Simulation summary

crystal  space group  theory  result
Ba3Sn2  P4/mbm  r²SCAN+rVV10  mass per unit volume 5.10 g/cc; ΔE vs. competing phases 104 meV/atom; cohesive energy of the solid 3.45 eV/atom; electronic density of states at the Fermi level N(E_F) 0.96 per eV per atom
CrTiSbO6  P42nm  r²SCAN+U  mass per unit volume 5.47 g/cc; ΔE vs. competing phases 2 meV/atom
WMnP2  P63/mmc  r2SCAN  mass per unit volume 8.94 g/cc; ΔE vs. competing phases -22 meV/atom; cohesive energy of the solid 5.01 eV/atom; electronic density of states at the Fermi level N(E_F) 0.43 per eV per atom
Pd5InSe2  I4/mmm  r2SCAN  mass per unit volume 8.81 g/cc; ΔE vs. competing phases 19 meV/atom; electronic density of states at the Fermi level N(E_F) 0.45 per eV per atom